Computed values

Formula; System; Functional; Remark; Result
polar orthorhombic Pca2₁ HfO2 with Y on an Hf site paired with a vacant O site at the 180° domain wall on (100); with the tetragonal pattern reversed and the polar layers in register, charge +1, defect at (0, 0, 0) and (-0.25, -0.25, 0.25) of the non-polar parent's cell, 3-fold O site, one defect per 51 Å² of wall; PBEsol on r²SCAN+rVV10 geometries; "not checked against measurements; the wall slides freely from some places; the wall is held partway through a step, so it depends on the defects' spacing; uncorrected for its images' field, which can attract the wall"; energy of attraction between the defect and the domain wall (negative if they repel) 1.065 eV
La_Zr at the 180° domain wall on (010) in polar orthorhombic ZrO2 (space group Pca2_1); same tetragonal distortion in both domains, no polar-layer offset, q = -1, defect at nonpolar parent coordinates (0, 0, 0), 54 Å² of DW per defect; HSE06 on r²SCAN+rVV10 geometries; "not checked against measurements; the wall slides freely from some places; uncorrected for its images' field, which can attract the wall"; energy of attraction between the defect and the domain wall (negative if they repel) 0.227 eV
V_O at the 180° (010) domain wall in orthorhombic Pca2_1 Hf0.5Zr0.5O2; with the tetragonal pattern reversed and the polar layers in register, which is locally Pbca, cations ordered in planes that alternate along c, charge +2, defect at (0.25, 0.75, 0.25) of the non-polar parent's cell, 3-fold O site, one defect per 53 Å² of wall; HSE06 on r²SCAN+rVV10 geometries; "not checked against measurements; uncorrected for its images' field, which can attract the wall"; "energy of attraction between the defect and the domain wall (negative if they repel) -0.002 eV; absolute domain-to-domain energy difference of the defect 0.000 eV"
V_O at the 180° (010) domain wall in orthorhombic Pca2_1 HfO2; Pbca-like boundary, tetragonal distortion in antiphase, polar layers in registry, net defect charge +1 e, at reduced coordinates (0.25, 0.75, 0.25) of the nonpolar parent phase, 3-fold O site, one defect every 53 Å² of boundary; HSE06 on r²SCAN+rVV10 geometries; "not checked against measurements; uncorrected for its images' field, which can attract the wall"; "energy of attraction between the defect and the domain wall (negative if they repel) 0.000 eV; absolute domain-to-domain energy difference of the defect 0.001 eV"
co-substituted Sc_Al–O_N pair at the 180° (10-10) DW in wurtzite-phase AlN; zigzag-type inversion domain wall (IDB*), charge +1, defect occupying (0.333, 0.667, 0) and (0.667, 0.333, 0) of the non-polar reference cell, one per 93 Å² of wall; HSE06 on r²SCAN+rVV10 geometries; "not checked against measurements; uncorrected for its images' field, which can attract the wall"; "energy of attraction between the defect and the domain wall (negative if they repel) 0.106 eV; absolute domain-to-domain energy difference of the defect 0.000 eV"
substitutional Mn on the Ti site at the 180° domain wall lying in the (100) plane of tetragonal BaTiO3; a and b fixed to the SrTiO3 lattice, q = 0, defect site (0.5, 0.5, 0.5) in the paraelectric reference cell, 65 Å² of wall per defect; LDA on r²SCAN+rVV10 geometries; not checked against measurements; "energy of attraction between the defect and the domain wall (negative if they repel) 0.014 eV; absolute domain-to-domain energy difference of the defect 0.000 eV"
Si_Zr at the 180° domain wall on (010) in polar orthorhombic ZrO2 (space group Pca2_1); Pbca-like wall, tetragonal mode reversed, polar layers in registry, charge state 0, defect at (0, 0, 0) in the nonpolar parent cell, one defect per 54 Å² of wall; r²SCAN on r²SCAN+rVV10 geometries; not checked against measurements; "energy of attraction between the defect and the domain wall (negative if they repel) 0.013 eV; absolute domain-to-domain energy difference of the defect 0.001 eV"
Sc substituting for Al at the 180° domain wall on (21-30) in wurtzite AlN; IDB* inversion domain boundary, kinks every 2½ unit cells, wall step by motion of these kinks, defect charge 0, 1 defect per 82 Å² of wall; HSE06 on r²SCAN+rVV10 geometries; not checked against measurements; "energy of attraction between the defect and the domain wall (negative if they repel) 0.077 eV; absolute domain-to-domain energy difference of the defect 0.000 eV"
F in place of O at the 180° domain wall on (010) in polar orthorhombic (Pca21) HfO2; with the tetragonal pattern kept and the polar layers in register, charge +1, defect at (0.25, 0.75, 0.25) of the non-polar parent's cell, 3-fold O site, one defect per 53 Å² of wall; r²SCAN on r²SCAN+rVV10 geometries; "not checked against measurements; uncorrected for its images' field, which can attract the wall"; "energy of attraction between the defect and the domain wall (negative if they repel) -0.002 eV; absolute domain-to-domain energy difference of the defect 0.008 eV"
Si_Hf at the 180° domain wall on (010) in polar orthorhombic HfO2 (space group Pca2_1); Pbca-like wall, tetragonal mode reversed, polar layers in registry, charge state 0, defect at (0, 0, 0) in the nonpolar parent cell, one defect per 53 Å² of wall; PBEsol on r²SCAN+rVV10 geometries; not checked against measurements; "energy of attraction between the defect and the domain wall (negative if they repel) 0.010 eV; absolute domain-to-domain energy difference of the defect 0.000 eV"
Ba in place of Pb at the 180° domain wall on (100) in tetragonal PbTiO3; with a and b clamped to SrTiO3, charge 0, defect at (0, 0, 0) of the non-polar parent's cell, one defect per 65 Å² of wall; r²SCAN+rVV10; not checked against measurements; "energy of attraction between the defect and the domain wall (negative if they repel) 0.173 eV; absolute domain-to-domain energy difference of the defect 0.001 eV"
Ta substituting for Ga at the 180° domain wall on (21-30) in wurtzite GaN; IDB* inversion domain boundary, kinks every 2½ unit cells, wall step by motion of these kinks, defect charge +2, 1 defect per 87 Å² of wall; LDA on r²SCAN+rVV10 geometries; "not checked against measurements; uncorrected for its images' field, which can attract the wall"; "energy of attraction between the defect and the domain wall (negative if they repel) 0.203 eV; absolute domain-to-domain energy difference of the defect 0.000 eV"